Computed values

formula & symmetry & system & method & result \\
\hline
TcSn16Zr6CeO48 & C2/m & - & PBE0 & atomic volume 12 Å3/atom \\
ZnCd4Te2Se3 & R3m & anion: Se & DFT (r2SCAN) & energy change on hydrolysis to give H2Se 0.46 eV per H₂O \\